Q: What does rMS-RPBEl give for Co2CuAl2 (I4/mmm) (remark: doubtful: it includes the strain energy of another functional's geometry)?
A: The formation energy is -0.29 eV/atom.

Task: estimate the r²SCAN result for CrLuO4 (I4_1/amd).
Answer: formation energy -2.80 eV/atom

Q: What does DFT-LDA give for CdMg2S2Se (Cmc2_1) (remark: doubtful: it includes the strain energy of another functional's geometry)?
A: The formation energy is -1.11 eV/atom.

Task: estimate the PET-MAD-S 1.6+D3(BJ) (machine-learned potential) result for Al2GaBN4 (I-4).
Answer: formation energy -1.19 eV/atom

Q: What does vdW-DF-cx give for La2MgCa (P4mm) (remark: doubtful: it includes the strain energy of another functional's geometry)?
A: The formation energy is 0.00 eV/atom.

Task: estimate the r²SCAN result for TiV5Pd3 (Fmm2).
Answer: formation energy -0.10 eV/atom

Task: estimate the GGA-PBEsol result for Zn3BeSe2S2 (Cmm2).
Answer: formation energy -0.77 eV/atom

Q: What does r²SCAN give for AlPtW3Nb3 (R3)?
A: The formation energy is -0.18 eV/atom.

Task: estimate the PET-MAD-S 1.6 (machine-learned potential) result for MgAg2I4 (I-42m).
Answer: formation energy -0.82 eV/atom

Task: estimate the WC result for La8Sb3As2S3 (C2/m).
Answer: formation energy -1.71 eV/atom

Task: estimate the r2SCAN+D3(BJ) result for a 2D slab of Hf3ScTe8 (C2/m) (1 layer).
Answer: formation energy -0.93 eV/atom

Q: What does HSE give for IrTiHf2O8 (Cmm2) (remark: doubtful: it includes the strain energy of another functional's geometry)?
A: The formation energy is -2.73 eV/atom.

Task: estimate the HSE result for InPtRhSc (I-4m2) (remark: doubtful: it includes the strain energy of another functional's geometry).
Answer: formation energy -1.11 eV/atom

Task: estimate the r²SCAN result for Sn6B3O9Br2Cl (R3).
Answer: formation energy -1.75 eV/atom

Task: estimate the r²SCAN result for MgLu2B6 (P6/mmm).
Answer: formation energy -0.57 eV/atom

Q: What does HSE give for Cu2BaSb2 (P4/nmm) (remark: doubtful: it includes the strain energy of another functional's geometry)?
A: The formation energy is -0.59 eV/atom.

Q: What does WC give for Y3Si2 (P4/mbm)?
A: The formation energy is -0.78 eV/atom.

Q: What does r²SCAN give for TaZrAlO6 (P4_2nm)?
A: The formation energy is -3.33 eV/atom.

Q: What does SCAN+rVV10 give for ordered Sc0.5In0.5N (Pmma) (remark: doubtful: it includes the strain energy of another functional's geometry)?
A: The formation energy is -1.10 eV/atom.

Q: What does HSE give for lithium azide (LiN3) (C2/m) (remark: doubtful)?
A: The formation energy is -0.04 eV/atom.
Experiment gives it a formation enthalpy of 10.8 kJ/mol, or 0.028 eV/atom (298 K).

Task: estimate the GGA-PBEsol result for RhNi3Al4 (P4/mmm).
Answer: formation energy -0.77 eV/atom

Task: estimate the r²SCAN result for MgRuCoSi (F-43m).
Answer: formation energy -0.30 eV/atom

Q: What does r²SCAN give for MoGaO3 (C2/c) (remark: not the ground state)?
A: The formation energy is -1.75 eV/atom.

Q: What does GGA-PBEsol give for TlAuSb (Pna2_1)?
A: The formation energy is -0.08 eV/atom.

Task: estimate the GGA-PBEsol result for Zn3Cd3Te3SSe2 (Cm).
Answer: formation energy -0.48 eV/atom

Q: What does r2SCAN+rVV10 give for a sheet of Ta2ReS5Se (Cm) (1 layer) (remark: doubtful: it includes the strain energy of another functional's geometry)?
A: The formation energy is -1.02 eV/atom.

Task: estimate the GGA-PBEsol result for Cd2Zn5HgS2Te6 (Amm2).
Answer: formation energy -0.41 eV/atom

Q: What does GGA-PBEsol give for Au4MnY (P4/mmm)?
A: The formation energy is -0.41 eV/atom.

Task: estimate the HSE result for MgSc7Rh2Ag6 (I4mm).
Answer: formation energy -0.49 eV/atom

Task: estimate the optB86b-vdW result for Ga2AlCu2Sc (Cccm) (remark: doubtful: it includes the strain energy of another functional's geometry).
Answer: formation energy -0.31 eV/atom

Task: estimate the WC result for ordered Ag2HgSi0.5Ge0.5S4 (Pm) (remark: doubtful: it includes the strain energy of another functional's geometry).
Answer: formation energy -0.28 eV/atom

Task: estimate the WC result for ordered Mg0.5Cd0.5Zr3 (Cmmm) (remark: doubtful: it includes the strain energy of another functional's geometry).
Answer: formation energy -0.04 eV/atom